1. fluorinated α-Al2O3 (0001) surface with an F coverage of 15.3 nm⁻², ligand transfer F* + SiCl2(CH3)2 → Cl* + SiFCl(CH3)2, which hands Cl to a top Al atom (originally bonded to 3 O and 3 F), 1.37 nm² cell: rev-vdW-DF2//r2SCAN+rVV10 (remark: not checked against measurements) adsorption energy before reaction (negative if bound) -0.28 eV, reaction energy (from the separated reactants to the separated products, in the surface's lowest form found) 0.68 eV
2. electron-impact ion-pair formation from gas-phase WH5 giving WH4⁺ and H⁻: r2SCAN-D4//ωB97X-D3(BJ) (remark: not checked against measurements) thermochemical threshold energy at 0 K 10.66 eV
3. gas-phase reaction TeMe(NH2) → TeMe + NH2: a collision-limit estimate on r2SCAN-D4//PBE0-D3(BJ) (remark: not checked against measurements; spin-orbit coupling is treated only roughly) log10 of an upper bound on the high-pressure rate constant in s⁻¹ (200 °C) -4.9, log10 of an upper bound on the high-pressure rate constant in s⁻¹ (300 °C) -1.0, log10 of an upper bound on the high-pressure rate constant in s⁻¹ (400 °C) 1.8
4. GaN with the flat-layer hexagonal structure, held unbuckled, clamped to the wurtzite phase's (0001) plane at -3% biaxial strain: r2SCAN+rVV10 effective coordination number of Ga 3.2, mean bond length of Ga 1.850 Å, effective coordination number of N 3.2, mean bond length of N 1.849 Å
5. amorphous SiO2 with 4.1 OH per nm², reaction [C2H3O2]* + HfCpCl3 → Cl* + [C2H3O2]Hf(C5H5)Cl2 (HfCpCl3 = trichloro(cyclopentadienyl)hafnium) at a full inhibitor layer of acetic acid (bound by AcOH + OH* → C2H3O2* + H2O; 3.4 per nm²), less one molecule per cell,, 1.45 nm² cell, gas at 10 Pa: transition-state theory on r2SCAN+rVV10 (remark: not checked against measurements; an unconfirmed saddle; one patch of a glass that a learned potential made; the slab has a lower form; with estimated vibrations) log10 of the net rate per site in s⁻¹, ignoring competing reactions (150 °C) -2.9, log10 of the net rate per site in s⁻¹, ignoring competing reactions (250 °C) -2.6, log10 of the net rate per site in s⁻¹, ignoring competing reactions (350 °C) -2.3
6. interstitial O at the coincidence interface of tetragonal MoSi2(110) with N-terminated WC-type TaN(0001), one solute atom per 0.71 nm², matched at 4:9 surface cells, rotated by 0.1°, TaN strained by 2.8% and 2.5%: r2SCAN (remark: not checked against measurements; an idealized interface, with no sites tried inside the TaN; the fracture surfaces are metastable; the host has moments that may be an artifact) free-surface segregation energy from an interstitial site in bulk MoSi2 (negative if bound) (solute on the MoSi2 fracture surface) -4.80 eV
7. amorphous In-Ga-Zn oxide (In:Ga:Zn = 5:1:6), O atom (bonded to 1 In and 2 Zn; to 2 In and 2 Zn without the defect; 2.61 Å from the defect) at an O vacancy holding one H (charge -1; as H on metal; the missing O was bonded to 4 In; nearest metals In at 1.7 Å, In at 2.2 Å, In at 2.3 Å, In at 2.6 Å and In at 3.7 Å): LAK on r2SCAN geometries (remark: such values missed their lab check; a learned potential made the glass; it may ionize in a larger cell; metals trap two of the electrons, and in HSE06 such forms are almost never as stable as charge +1) quadrupole coupling C_Q of ¹⁷O 4.34 MHz
8. amorphous InGaZnO4 (a-InGaZnO4), O atom (bonded to 1 In, 1 Ga and 3 Zn; 3.32 Å from the defect) at an O vacancy (charge +2; the missing O was bonded to 1 Ga and 3 Zn; nearest metals Zn at 2.1 Å, Zn at 2.6 Å, Zn at 2.7 Å, Ga at 2.9 Å and In at 3.5 Å): r2SCAN (remark: such values missed their lab check; a learned potential made the glass) quadrupole coupling C_Q of ¹⁷O -3.58 MHz, field-gradient asymmetry η 0.28
9. Si-substituted wurtzite Al0.75Sc0.25N (cation-site fraction 6.25%) with compensating cation vacancies (cation-site fraction 2.08%), (0001) film at +3% biaxial strain, one quasi-random Al32Sc12Si3N48 cell: r2SCAN+rVV10 (remark: not checked against measurements) lattice constant a 3.309 Å, lattice constant c 4.825 Å
10. non-crystalline Hf2Si2O5N2, reaction Hf-N + HF → Hf-F + H-N of one molecule with one Hf-N bond, at one 2.09 Å bond picked for a low transition state, with the attacked Hf bonded to 3 O and 3 N, and the leaving N to 1 Si and 2 Hf at angles of 111° and 122° to the bond: rev-vdW-DF2 on r2SCAN+rVV10 geometries (remark: the same calculation in r2SCAN+rVV10 missed its lab check on reaction energies; a learned potential made the glass; other bonds change too; the search is unsure in glasses with a metal; the molecule falls apart with no barrier; the attacked bond doesn't fully break) reaction energy (from the free gas and the empty glass, negative if favourable) -1.51 eV
11. ligand substitution [In(H2O)6]³⁺ + S2O3²⁻ → [In(S2O3)(H2O)5]⁺ + H2O in water, ligand, in any protonation state: thiosulfate: PBE0-D3(BJ)/SMD//B3LYP-D4 with 12 explicit outer waters (remark: the same calculation in ωB97M-V/SMD missed its lab check; the method's mean absolute error on like measurements is 2.2 log units; a structure keeps a stray imaginary mode) log10 of the binding constant at 25 °C 6.0
12. the gas-phase dissociative electron attachment e⁻ + GeMe3(SMe) → GeMe2(SMe)⁻ + CH3: PBE0-D3(BJ)//ωB97X-D3(BJ) (remark: not checked against measurements) thermochemical threshold energy at 0 K 1.63 eV
13. amorphous In-Ga-Zn oxide (In:Ga:Zn = 3:1:2), In atom (bonded to 6 O; 3.99 Å from the defect) at an O vacancy (charge +2; the missing O was bonded to 1 In, 2 Ga and 1 Zn; nearest metals Zn at 2.0 Å, In at 2.1 Å, Ga at 2.2 Å, Ga at 2.3 Å and In at 3.7 Å): r2SCAN (remark: such values missed their lab check, which had only other elements; a learned potential made the glass; includes a lasting rearrangement of the glass) quadrupole coupling C_Q of ¹¹⁵In -151 MHz, field-gradient asymmetry η 0.43
14. first transition state in the aqueous cleavage of the Si-H bond of Si(OSiH3)3-H (a cluster model of silicon's native oxide) by OH⁻, 3 further explicit waters, etchant at 1 mol/L, associative path; at this point: Si-O forms and H transfer: B3LYP-D4/C-PCM Si-H distance (bond to the leaving group) 1.460 Å, magnitude of the imaginary frequency 782 cm-1, Si-O distance (forming bond) 2.860 Å, angle between the forming bond and the bond to the leaving group 67 degrees
15. reaction GeH(OH)2(g) + e⁻ → GeH(OH)⁻(g) + OH(g): ωB97M-V//ωB97X-D3(BJ) (remark: not checked against measurements) thermochemical threshold energy at 0 K 2.16 eV
16. β-Si3N4 (P63/m), Si on N's site next to Ti on Si's site, charge +3, Cs symmetry, local vibrational mode: the 3rd highest of 4, mostly of atoms other than the defect's Si, in a phonon gap: PBEsol at r2SCAN's lattice (remark: its lab check passed, but had no case like this) harmonic wavenumber 787 cm-1
17. cyclo[C(O)CCHCH2CCHCHCH2]* + * → cyclo[C(O)CCHCHCCHCHCH2]* + H* over Rh(211): r2SCAN+rVV10//rev-vdW-DF2 (remark: not checked against measurements; the slab's lower magnetic state isn't used) reaction energy (each species adsorbed separately) -0.34 eV
18. AlFI2* dissociation to AlFI* + I* on the IrAl(110) surface exposing both Al and Ir: harmonic transition-state theory on r2SCAN+rVV10//rev-vdW-DF2 (remark: the same calculation in rev-vdW-DF2 missed its lab check on barriers) log10 of the forward rate constant in s⁻¹ (200 °C) 12.3, log10 of the forward rate constant in s⁻¹ (300 °C) 12.3, log10 of the forward rate constant in s⁻¹ (400 °C) 12.4, log10 of the backward rate constant in s⁻¹ (300 °C, per site at unit coverages) 11.7, log10 of the reaction probability per collision from the gas (300 °C) 0.0
19. gaseous Ni(allyl)2⁺, doublet, cation of: bis(allyl)nickel: ωB97X-D3(BJ) zero-point energy 3.896 eV
20. gas-phase negative ion formation via e⁻ + LaCl3(AsH3) → LaCl2(AsH3)⁻ + Cl: CCSD(T)//ωB97X-D3(BJ) (remark: not checked against measurements; a ground state's spin is unsure) thermochemical threshold energy at 0 K 4.35 eV
21. diamond-cubic Ge (Fd-3m), interstitial Ni, neutral: HSE06 (remark: rough, as an atom is too loosely held to be harmonic) stretching force constant between Ni and Ge (the 6 nearest Ge) 3.1 eV/Å²
22. bare Ir(111), C atom (bonded to 2 F and C, and to Ir of the surface; one of 2 alike) of intact adsorbed hexafluorobutadiene, coverage 0.98 per nm²: RPBE ΔSCF on r2SCAN+rVV10 geometries (remark: its lab check passed, but had no case like this) core-level C 1s binding energy (from the Fermi level, calibrated to one measured line) 287.17 eV
23. amorphous In-Ga-Zn-O (In:Ga:Zn = 3:1:1), O atom (bonded to 3 In at 2.05 to 2.11 Å), defect-free, quenched sample 1: r2SCAN with semicore states (remark: such values missed their lab check; a learned potential made the glass) quadrupole coupling C_Q of ¹⁷O 6.07 MHz
24. gas-phase reaction SiCl(CH3)3 + Si(NH2)4 → Si(CH3)3(NH2) + SiCl(NH2)3, second reactant: a molecular model of an amino group; surface modeled: silicon nitride: PBE0-D3(BJ)//ωB97X-D3(BJ) (remark: not checked against measurements) reaction enthalpy at 298 K 15.4 kJ/mol
25. dissociation of adsorbed CH3CH2CHC into adsorbed CH3CHCHC and H on Mo(110): r2SCAN+rVV10//rev-vdW-DF2 (remark: not checked against measurements) reaction energy (each species adsorbed separately) -0.60 eV
26. Ag cluster with 6 atoms on Ru(0001), unreacted with the surface: RPBE (remark: the same calculation in r2SCAN+rVV10 missed its lab check) energy of the heaped or upright form less the flat-lying form 0.53 eV
27. dissociation of adsorbed CH3C(CH3)O into adsorbed CH3C(CH2)O and H on Cu(111): harmonic transition-state theory on rev-vdW-DF2 (remark: this method missed its lab check on barriers) log10 of the forward rate constant in s⁻¹ (200 °C) 3.5, log10 of the forward rate constant in s⁻¹ (300 °C) 5.0, log10 of the forward rate constant in s⁻¹ (400 °C) 6.1, log10 of the backward rate constant in s⁻¹ (300 °C, per site at unit coverages) 8.0, log10 of the reaction probability per collision from the gas (300 °C) -7.8
28. gaseous BCl(NMe3), name: chloro(trimethylamine)boron: binary-encounter-Bethe (BEB) theory on Hartree-Fock orbitals with an ωB97M-V threshold (remark: not checked against measurements) total electron-impact ionization cross section at 8 eV 0.467 Å², total electron-impact ionization cross section at 10 eV 1.21 Å², total electron-impact ionization cross section at 12 eV 1.82 Å², total electron-impact ionization cross section at 15 eV 3.17 Å², total electron-impact ionization cross section at 20 eV 6.30 Å², total electron-impact ionization cross section at 30 eV 11.1 Å²
29. amorphous HfO2 with 6.7 OH groups/nm², C atom (bonded to H, O and 2 C) of intact adsorbed AlMe2(OiPr), coverage 0.84 per nm²: r2SCAN+rVV10 (remark: one small patch, and a learned potential made the glass) bond length C-H 1.09 Å, bond length C-O 1.43 Å, bond length C-C 1.52 Å, height above the adsorbate-free surface's top heavy atom -0.6 Å
30. Ni2Si (Pnma), F migration by the interstitial mechanism, at the highest saddle for diffusion in three dimensions, F next to 2 Si and 4 Ni: r2SCAN Bader charge of F -0.95 e, Bader volume of F 8.1 Å³
31. gas-phase dissociative electron attachment e⁻ + GeMe3(SiH3) → GeMe3⁻ + SiH3: r2SCAN-D4//ωB97X-D3(BJ) (remark: not checked against measurements) thermochemical threshold energy at 0 K 1.83 eV
32. aqueous reaction with reactants Si(OH)2(CH3)(OSiH3) and H2O and products Si(OH)3(CH3) and SiH3(OH), undissociated molecules at 1 mol/L in pure water, no explicit solvent: ωB97M-V/C-PCM//B3LYP-D4 (remark: checked against only a few measurements) Gibbs energy of reaction at 25 °C 5.6 kJ/mol